DFT results

rock-salt CaO with 8 Sr for Ca in 16 formula units, one quasi-random cell, stress-free, space group P1 / DD-PBE0 on r²SCAN+rVV10 geometries (remark: not checked against measurements) / computed band gap 5.78 eV
amorphous InGaZnO4 cooled from the melt at 3 K/ps, Ga atom (with a share of the trapped electrons; neighbours O at 1.89, 1.95 and 1.95 Å; nearest metal In at 2.66 Å; 1.56 Å from the defect) at an O vacancy holding one H (charge -1; as H on metal; the missing O was bonded to 1 In, 1 Ga and 1 Zn; nearest metals Ga at 1.6 Å, In at 1.9 Å, Zn at 1.9 Å, Ga at 3.2 Å and In at 3.5 Å) / r²SCAN (remark: such values missed their lab check; a learned potential made the glass; metals trap two of the electrons, and in HSE06 such forms are almost never as stable as charge +1; includes a lasting rearrangement of the glass) / quadrupole coupling C_Q of ⁷¹Ga 33.9 MHz / field-gradient asymmetry η 0.11